According to HSE06, the O interstitial complexed with Si-site Mg in 4H-silicon carbide (4H polytype, charge -1, spin 1/2, on the quasi-cubic site of Si, about Cs symmetry, nucleus: Si with 4 C at 1.85 to 1.89 Å, 4.46 Å from the atom with the most spin, mean of 2 alike) (remark: the isotropic part lacks core polarization) has a weakest principal silicon-29 hyperfine coupling of -9.46 MHz, a median-magnitude eigenvalue of A(²⁹Si) of -9.59 MHz and a largest-magnitude principal component of A(²⁹Si) of -13.9 MHz. At the r²SCAN-D4//ωB97X-D3(BJ) level, the gas-phase dissociative ionization e⁻ + PMe2(NiPr2) → PMe2⁺ + NiPr2 + 2 e⁻ (remark: not checked against measurements) shows a minimum energy thermochemically required for the reaction at 0 K of 10.60 eV. At the HSE06 level, vanadium (V, which isn't a vacancy) on Al's site in α-Al2O3 in R-3c (in its lowest form at each charge) (remark: the supercell may bias an open shell's anisotropy; not checked against measurements) shows a lowest principal value of the force dipole tensor at defect charge q = 0 (positive when it dilates the crystal) of 6.4 eV, an intermediate eigenvalue of the elastic dipole tensor in charge state 0 (positive for lattice expansion) of 7.3 eV and an elastic dipole tensor, max. principal value (q = 0, > 0 for expansion) of 7.3 eV. At the RPBE//rev-vdW-DF2 level, *Al(C2H5)3Cl + *NiCl → *Al(C2H5)2Cl + *Ni(C2H5)Cl on Al-terminated NiAl(100) (remark: this method puts whole depositions too far uphill) shows a ΔE of reaction with adsorbates at infinite separation of -0.54 eV. According to r²SCAN, an In atom (neighbours O at 2.05, 2.11, 2.11, 2.13 and 2.28 Å; nearest metal Ga at 2.84 Å; 2.27 Å from the defect) at an O vacancy (charge +2; the missing O was bonded to 1 In, 2 Ga and 1 Zn; nearest metals In at 2.3 Å, Ga at 2.3 Å, Ga at 2.4 Å, Zn at 2.9 Å and Ga at 3.0 Å) in amorphous In-Ga-Zn oxide (In:Ga:Zn = 3:2:1) (remark: not checked against measurements; a learned potential made the glass; without the cell's charged background, about 0.2 eV higher per unit of positive charge; with the core hole its sign may differ) has an In 1s binding energy shift in the initial-state approximation, relative to the In mean in the pristine film of 0.47 eV and an In 1s binding energy shift in the initial-state approximation, relative to the same atom without the defect of 0.50 eV. At the PBEsol on HSE06 geometries level, an O vacancy defect complexed with Zr-site Al in m-zirconia (charge 0, spin 1/2, on the O site with 3 Zr at a mean 2.09 Å, about C1 symmetry, nucleus: Zr with 7 O at 2.07 to 2.29 Å, 3.4 Å from the atom with the most spin) shows a spin density integrated over the atom's Voronoi cell of 0.011 electrons. According to rev-vdW-DF2, Si2H6* → SiH3SiH2* + H* on Ru(10-15) with 2.4 Me-amd per nm² (1.69 nm² cell, Me-amd: N,N'-dimethylacetamidinate) has a r(Si···H) of the scissile bond in the transition structure of 2.34 angstrom, an imaginary frequency of the transition state (magnitude, rigid slab) of 320 cm-1, a net Bader charge on the adsorbate in the activated complex of 0.32 e and a ΔZPE‡ (forward) of -0.06 eV. At the HSE06 ΔSCF on r²SCAN+rVV10 geometries level, a Hf atom (bonded to 4 Cl, and to F of the surface) of intact adsorbed HfCl4 on F-covered anatase TiO2(101) surface with 5.2 nm⁻² terminal and 5.2 nm⁻² bridging F (surface coverage 0.86 nm⁻²) (remark: its lab check passed, but had no case like this; its calibration, in a metal, may not carry over; less sure for a transition metal in a compound) shows a binding energy E_b of the hafnium 4f7/2 level with respect to the vacuum level of the surface without adsorbates (calibrated to one measured line) of 22.95 eV. At the r²SCAN level, a Zn atom (bonded to 4 O; 3.68 Å from the defect) at interstitial H (charge +1; as a hydroxyl; nearest metals Ga at 2.5 Å, In at 2.6 Å, In at 2.7 Å, Ga at 2.9 Å and Zn at 3.0 Å) in non-crystalline In–Ga–Zn oxide with [In]:[Ga]:[Zn] = 1:1:2 (remark: such values missed their lab check; a learned potential made the glass) shows a ⁶⁷Zn quadrupolar coupling constant C_Q of -28.0 MHz and a η_Q of 0.76. At the r²SCAN+rVV10 level, the etch step *Al + *NH + HF(g) + HF(g) → *Al-F + *NH-H + HF(g) (HF splitting its H-F bond over Al and NH, with a second HF as the proton's relay) on (10-10)-oriented AlN with one Al–NH2 bond per surface Al and one N–H bond per surface N (0.93 nm² surface cell) (remark: other bonds change too; the saddle covers only a later part of the step; charges from the smooth valence density) shows a net atomic charge of the reacting Al in the TS from Bader analysis of 2.43 e and a net atomic charge of the reacting N in the TS from Bader analysis of -2.04 e. According to G0W0@ωB97X-D3(BJ)//ωB97X-D3(BJ), gaseous As(vinyl) (name: vinylarsenic) (remark: not checked against measurements) has an IE of occupied level 7, numbered from the top with degenerate levels merged of 14.3 eV, an IE of occupied level 8, numbered from the top with degenerate levels merged of 15.5 eV, an IE of occupied level 9, numbered from the top with degenerate levels merged of 15.9 eV, an IE of occupied level 10, numbered from the top with degenerate levels merged of 17.3 eV, an IE of occupied level 11, numbered from the top with degenerate levels merged of 18.2 eV and an IE of occupied level 12, numbered from the top with degenerate levels merged of 19.8 eV. At the RPBE//r²SCAN+rVV10 level, the etch step (*O)3Si(OH) + HF(g) + NH3(g) → (*O)3SiF + H2O(g) + NH3(g) (HF replacing OH, with NH3 as the proton's relay) on α-quartz SiO2(10-10) with 7.6 vicinal silanols per nm² (1.31 nm² cell) (remark: not checked against measurements; a proton is already shared or passed in the adsorbed state) shows a co-adsorption energy of the two reactant molecules (negative if bound) of -0.97 eV. According to HSE06 on r²SCAN geometries, an O atom (bonded to 1 In and 2 Zn; 3.41 Å from the defect) at interstitial H (charge +1; as a hydroxyl; nearest metals Zn at 2.5 Å, Zn at 2.5 Å, In at 2.7 Å, In at 3.0 Å and In at 3.0 Å) in amorphous In-Zn mixed oxide with a molar In-to-Zn ratio of 1:1 (remark: such values missed their lab check; a learned potential made the glass) has a ¹⁷O QCC (C_Q) of -3.47 MHz. According to HSE06, the H interstitial complexed with a N vacancy defect in beta-silicon nitride in P63/m, no. 176 (N site type: 3 × Si at mean 1.74 Å, spin polarization 0 μB at q = 0 and 1 μB at q = -1, metastable minimum used for q = 0) (remark: one charge is never the lowest (negative U)) has an offset ΔQ of the potential energy curve minima for charge states 0 and -1 of 2.64 amu^½ Å and a ΔR_max between charge states 0 and -1 of 0.63 angstrom. At the HSE06 level, zinc on the aluminum site near the interface of a-Al2O3 on a-InGaZn4O7 (z = 0.9 Å into a-Al2O3 (z = 0 at interface 2), bonding neighbors: 5 O) (remark: one site in one model; shallow levels aren't counted) shows an energetically favored charge state with the Fermi level at the top of the valence band of amorphous InGaZn4O7 of 1 e and a q at E_F = E_CBM of amorphous InGaZn4O7 of -1 e. At the PBEsol level, Sc on La's site next to a vacancy of La in hexagonal La2O3 in P-3m1 (in the lowest form on its migration path) (remark: a rival form or path lies close; not checked against measurements) shows a trace of the relaxation volume tensor for q = -3, E_F at the VBM of 1.2 Å^3 and a V_rel (q = -3, E_F = CBM) of 0.2 Å^3. At the PBEsol level, gallium antimonide (GaSb) in F-43m, no. 216 (tensile axis [100], superimposed isotropic tension held at 2 GPa, remaining stresses relaxed, with the hydrostatically expanded crystal as the stress and strain reference) shows a true tensile stress at 1% strain of 0.57 GPa, a true tensile stress at 2.5% strain of 1.41 GPa, a true tensile stress at 5% strain of 2.85 GPa, a true tensile stress at 7.5% strain of 4.25 GPa, a true tensile stress at 10% strain of 5.57 GPa and a true tensile stress at 12.5% strain of 6.81 GPa. At the CCSD(T)//ωB97X-D3(BJ) level, the gas-phase ligand exchange YCl3 + SiH2Cl2 → YHCl2 + SiHCl3 (remark: not checked against measurements) shows a H(products) − H(reactants) at 298 K of 142.0 kJ mol⁻¹. According to RPBE//rev-vdW-DF2, SiH3SiH2 on amidinate-precovered (1.3 iPr-amd nm⁻²) Si-terminated CoSi2(111) (1.49 nm² cell, iPr-amd: N,N'-diisopropylacetamidinate) (remark: the same calculation in rev-vdW-DF2 missed its lab check on clean surfaces; a bond is so stretched that an adsorbate may be little more than its pieces; the clean surface was searched harder than the layer; the clean surface's cell may differ in width) has an adsorption energy relative to that on the clean surface (positive = destabilized) of 1.19 eV. At the ωB97X-D3(BJ) level, the transition state of the gas-phase ligand metathesis of W(CH3)3Cl3 with Al(CH3)3 yielding W(CH3)4Cl2 and Al(CH3)2Cl (singlet PES) shows a magnitude of the imaginary vibrational frequency of 65 cm-1 and a Hirshfeld fragment charge (first reactant) of 0.28 e. At the HSE06 on r²SCAN+rVV10 geometries level, monolayer PtSe2 on a polar monolayer of α-In2Se3-type Al2Se3 (1×1 on 1×1 cells, the polar layer strained to fit, the polar layer's dipole towards PtSe2, which lies on its fourfold side) (remark: not checked against measurements) shows a calculated energy gap of 0.94 eV. At the optB86b-vdW on r²SCAN geometries level, Re diffusion via vacancies in dimolybdenum carbide (Mo2C) in Pbcn, no. 60 (replacing molybdenum, paired with a molybdenum vacancy, axes a < c < b, rich limits from the pure elements or spontaneous vacancy formation, competing compounds not considered) (remark: the same calculation in r2SCAN missed its lab check; diffusion in real samples may be far faster) shows an E_a for diffusion, equilibrium c_v, Mo-rich of 5.32 eV and an E_a for diffusion, equilibrium c_v, C-rich of 5.04 eV. According to HSE06-D3(BJ)//r²SCAN+rVV10, the reaction SbCl3(g) → SbCl2* + Cl* (dissociative adsorption; SbCl2 goes to the Si rest atom and Cl to the Si adatom) at an adatom and the nearest rest atom (bare Si and bare Si) on clean Si(111)-2×2 adatom surface (1.54 nm² surface cell) (remark: not checked against measurements; other bonds change too) has a product energy referenced to the separated reactants of -2.38 eV. According to r²SCAN ΔSCF, Ga-site Mg complexed with Ga-site Hf in monoclinic gallium oxide (charge 0, on the Ga site with 6 O at 1.94 to 2.07 Å, atom: Hf with 6 O at 1.97 to 2.19 Å, part of the defect) (remark: such values missed their lab check, which had only other elements; the frozen core may make Hf's shifts 10 to 20% too large) has a Hf 4f XPS chemical shift vs. Hf on the Ga site (q = +1) of -0.53 eV, an initial-state component of the Hf 4f XPS chemical shift, referenced to hafnium substituting for gallium in the +1 charge state of -0.55 eV and a final-state component of the Hf 4f CLS (vs. Hf_Ga with q = +1) of 0.02 eV.